Calculated properties

Q: What does r2SCAN-D4//ωB97X-D3(BJ) give for the gas-phase dissociative ionization e⁻ + SiMe → Si⁺ + CH3 + 2 e⁻ (remark: not checked against measurements)?
A: The thermodynamic threshold energy at 0 K is 11.12 eV.